First-principles data

one Hf atom on free-standing monolayer 1T-PtSe2 with one Se vacancy in the upper face, at the transition state for passing through by r2SCAN+rVV10 → z coordinate relative to the sheet's mid-plane -2.22 angstrom, QTAIM charge of Hf 1.60 e, Hirshfeld spin moment of Hf 0.45 μ_B, total magnetic moment 0 μ_B, shortest Hf–Se distance d_min 2.43 angstrom, shortest Hf–Pt distance d_min 2.96 angstrom
diamond cubic Si [Fd-3m], interstitial Fe next to interstitial H, net spin 3 μB at charge +2 and 2 μB at charge +1, in a metastable form at charge +2 by DD-r2SCAN (remark: one charge would lose its carrier to a band; such values missed their lab check) → reorganisation energy λ for q = +2, starting at the q = +1 equilibrium geometry 0.15 eV, Huang–Rhys factor S for relaxation in charge state +2 from the geometry of charge state +1 7.3, effective harmonic phonon energy of the q = +2 potential energy curve in the +2/+1 configuration coordinate diagram 20 meV, reorganisation energy λ for q = +1, starting at the q = +2 equilibrium geometry 0.17 eV, Huang–Rhys factor S for relaxation in charge state +1 from the geometry of charge state +2 7.0, effective harmonic phonon energy of the q = +1 potential energy curve in the +2/+1 configuration coordinate diagram 25 meV
amorphous mixed oxide of indium, gallium and zinc in the atomic proportions 3:1:2, Zn atom (bonded to 4 O; 3.57 Å from the defect) at an O vacancy (charge +2; the missing O was bonded to 2 In and 2 Zn; nearest metals Zn at 1.9 Å, In at 2.2 Å, In at 2.3 Å, Zn at 2.5 Å and In at 3.6 Å) by DFT-r2SCAN (remark: not checked against measurements; a learned potential made the glass; without the cell's charged background, about 0.2 eV higher per unit of positive charge; with the core hole its sign may differ) → initial-state Zn 1s binding energy relative to the average for zinc in the defect-free film 0.05 eV, initial-state Zn 1s core-level binding energy shift relative to the same atom in the defect-free structure 0.13 eV
adsorbed SiCl₂ on Si-terminated Mo₅Si₃(110) by detailed balance with unit sticking on rev-vdW-DF2 (remark: this method missed its lab check on binding energies) → base-10 logarithm of the desorption rate constant in s⁻¹ at 200 °C -9.5, base-10 logarithm of the desorption rate constant in s⁻¹ at 300 °C -5.0, base-10 logarithm of the desorption rate constant in s⁻¹ at 400 °C -1.8
gas-phase reaction Al(CH3)BrCl → Al(CH3)Cl + Br by ωB97M(2)//PBE0-D3(BJ) (remark: not checked against measurements) → ΔH_298K of reaction 429.1 kJ/mol
clean Cu(111), reaction Mo(MeCp)(CO)2(NO) → Mo(MeCp)(CO)(NO)* + CO* (Mo(MeCp)(CO)2(NO) = dicarbonyl(methylcyclopentadienyl)(nitrosyl)molybdenum), surface cell area 0.88 nm² by optB88-vdW//r2SCAN+rVV10 (remark: r2SCAN+rVV10 missed its lab check on barriers; a lower path may exist; the saddle may be that of another motion) → activation energy Ea referenced to the adsorbed state 0.35 eV, apparent activation energy relative to the separated reactants -0.45 eV
amorphous In-Ga-Zn oxide (In:Ga:Zn = 2:1:2), O atom (bonded to 2 In and 1 Ga; 2.79 Å from the defect) at an O vacancy (charge +2; the missing O was bonded to 1 In and 3 Zn; nearest metals Zn at 1.8 Å, Zn at 2.7 Å, In at 3.1 Å, Zn at 3.5 Å and Ga at 3.6 Å) by LAK on r2SCAN geometries (remark: such values missed their lab check; a learned potential made the glass; includes a lasting rearrangement of the glass) → ¹⁷O quadrupolar coupling constant C_Q 4.47 MHz
α-cristobalite SiO₂(101) surface with 4.9 single silanol groups per nm², Hf atom (in C2H8GaHfO3; bonded to 3 O, and to 2 O of the surface) of the adsorbed product of the step Hf-O-H* + GaMe3 → Hf-O-GaMe2* + CH4 (earlier: HfCl4 binds at O-H and loses Cl as HCl, then H2O replaces the grafted group's Cl with OH, releasing HCl (three times)), 0.61 nm⁻² coverage by r2SCAN ΔSCF on r2SCAN+rVV10 geometries (remark: not checked against measurements; the product may have lower forms; less sure for a transition metal in a compound) → Hf 4f7/2 core-level shift with respect to Hf bound to 4 Cl atoms in gaseous HfCl₄ -1.64 eV, Hf 4f7/2 CLS in the initial-state approximation, relative to Hf bonded to 4 Cl in an isolated HfCl₄ molecule -1.32 eV, final-state contribution to the Hf 4f7/2 core-level shift relative to Hf bonded to 4 Cl in gas-phase HfCl₄ -0.32 eV
the reaction SiFI* → SiF* + I* on Si-terminated IrSi(011) (axes b < a < c) by optB88-vdW//rev-vdW-DF2 (remark: the same calculation in rev-vdW-DF2 missed its lab check; the saddle has no imaginary mode on a rigid slab) → forward activation barrier from the adsorbed reactant 0.51 eV
Mo(321) with adsorbed BH₂Br by rev-vdW-DF2 (remark: some starts fell apart, so it may be short-lived) → minimum bond length from adsorbed-species boron to surface molybdenum 2.26 angstrom, minimum bond length from adsorbed-species hydrogen to surface molybdenum 1.97 angstrom, minimum bond length from adsorbed-species bromine to surface molybdenum 2.71 angstrom, B-H bond length of the adsorbed species 1.27 angstrom, B-Br bond length of the adsorbed species 2.19 angstrom
gaseous RhBr3, name: rhodium tribromide by CCSD(T)//ωB97X-D3(BJ) (remark: not checked against measurements; a ground state's spin is unsure; the ion may have a lower form) → ionization energy (adiabatic) 9.41 eV
HfAuGa [P-6m2, #187], r2SCAN-relaxed structure by LAK → mean Fermi velocity vF 4.63 ×10⁵ m/s
elementary step CH₂OH* → CH₂* + OH* on Ni-terminated δ-phase Ni₂Si(100) (b < a < c setting) by RPBE//rev-vdW-DF2 → forward activation barrier from the adsorbed reactant 0.60 eV
clean Ge(001)-2×1 with −3.0% in-plane biaxial strain, reaction Si2H6(g) → Si2H5* + H* (dissociative adsorption) at the two atoms of one dimer (bare Ge and bare Ge), 2.41 nm² supercell by r2SCAN+rVV10 → TS distance between the Si and Ge atoms that become bonded 2.83 angstrom, TS distance between the H and Ge atoms that become bonded 1.60 angstrom, transition-state interatomic distance of the Si–H bond broken in the reaction 1.99 angstrom, lower bound on the magnitude of the imaginary frequency at the transition state 174 cm^-1
clean Ru(0001), reaction HfCp(NMe2)3 → Hf(C5H5)(NMe2)2* + NMe2* (HfCp(NMe2)3 = (cyclopentadienyl)tris(dimethylamido)hafnium) at a full inhibitor layer of 1-hexyne (bound by BuCCH → C6H9* + ½ H2; 6.3 per nm²), less one molecule per cell,, surface cell area 1.57 nm² by rev-vdW-DF2//r2SCAN+rVV10 (remark: not checked against measurements; a structure isn't fully relaxed; a surface atom is drawn up, over an unknown barrier; from a constrained structure, not a true saddle) → apparent activation energy relative to the separated reactants 6.69 eV, activation energy Ea referenced to the adsorbed state 7.20 eV, increase in TS energy caused by the inhibitor, relative to the uninhibited surface, each at its best site 8.46 eV
H at an interstitial site in low-density amorphous InGaZnO₄, ρ = 5.24 g cm⁻³, defect charge +1, hydroxyl bridging Ga and Zn via its O, with bonds of 1.88 and 1.93 Å respectively, H to next O 1.68 Å by DFT-r2SCAN (remark: a learned potential made the glass; this method's wavenumbers just missed their lab check) → harmonic O–H stretch wavenumber 2928 cm^-1, oxygen–hydrogen bond length 1.005 angstrom, Bader atomic charge of H 0.64 e
monoclinic hafnium oxide, B-on-Hf substitution (BHf) by DFT-HSE06 (remark: the host's gap may be too narrow; not checked against measurements) → ε(3+/−) − Ev 0.91 eV, Ec − ε(3+/−) 4.78 eV
gas-phase ion-pair formation e⁻ + La(SMe)3 → La(SMe)2⁺ + SMe⁻ + e⁻ by ωB97M-V//ωB97X-D3(BJ) (remark: not checked against measurements) → thermodynamic threshold (T = 0 K) 7.28 eV
one Ir atom on free-standing pristine graphene, at 6% biaxial tension, adatom at its binding site by r2SCAN+rVV10 → QTAIM charge of Ir 0.17 e, Hirshfeld spin moment of Ir 1.02 μ_B, total magnetic moment 1 μ_B, shortest Ir–C distance d_min 2.04 angstrom
gas-phase reaction Ir(MeCp)(CO)2 → Ir(MeCp)(CO) + CO by a collision-limit estimate on PBE0-D3(BJ) (remark: not checked against measurements; a ground state's spin is unsure) → upper limit of log10 k∞ (k∞ in s⁻¹) at 200 °C -14.1, upper limit of log10 k∞ (k∞ in s⁻¹) at 300 °C -8.4, upper limit of log10 k∞ (k∞ in s⁻¹) at 400 °C -4.4
fully strained (unrelaxed in-plane) epitaxial Pt layer on Nb(110) by RPBE (remark: the same calculation in r2SCAN+rVV10 missed its lab check on wetting) → energy cost per film atom of growing monolayer 1 from strain-free bulk metal (negative when wetting is favoured) -1.15 eV, formation energy per atom of monolayer 2 relative to the unstrained bulk metal 0.36 eV, formation energy per atom of monolayer 3 relative to the unstrained bulk metal 0.18 eV, change in surface energy on adding the first monolayer, relative to the bulk metal -2.35 J/m², −E_ads per atom for the first monolayer, relative to free atoms (positive = bound) 5.98 eV, energy per atom to bury the first monolayer beneath the top substrate layer 0.55 eV
hydrogenated amorphous silicon carbonitride (SiCN:H) with 39% H (modelled as Si36N22C28H54), reaction Si-H + HF → Si-F + H2 of one molecule with one Si-H bond, at one 1.47 Å bond picked as typical, with the attacked Si bonded to 1 H and 3 N, and the leaving H to 1 Si by r2SCAN+rVV10 (remark: this method missed its lab check on reaction energies; the glass is a bond-switching model) → ΔG of reaction with the byproduct outgassed at 25 °C, 1 bar per gas -1.56 eV, ΔG of reaction with the byproduct outgassed at 400 °C, 1 bar per gas -1.47 eV, ΔG of reaction with the byproduct outgassed at 900 °C, 1 bar per gas -1.39 eV
wurtzite zinc oxide, oxygen divacancy (VO–VO), charge +1, spin 1/2, about C1 symmetry, nucleus: O with 4 Zn at 1.93 to 2.00 Å, 3.8 Å from the atom with the most spin by DD-PBE0 on HSE06 geometries (remark: this charge is never the stable one) → isotropic hyperfine interaction with the oxygen-17 nucleus -18.0 MHz, A_dip(¹⁷O) (A∥ = A_iso + 2A_dip) -3.58 MHz, ¹⁷O nuclear quadrupole coupling e²Qq/h -0.84 MHz, atomic spin population (Voronoi partitioning) 0.024 electrons
F_O defect in a-In-Ga-Zn-O with a cation ratio of In:Ga:Zn = 1:1:4, O site originally coordinated by Ga (1.86 Å), Zn (2.06 Å) and In (2.09 Å) by DD-PBE0 (remark: a learned potential made the glass; not checked against measurements; one site in one model; may include the glass's own relaxation; includes a lasting rearrangement of the glass) → Ec − ε(+/−) -0.63 eV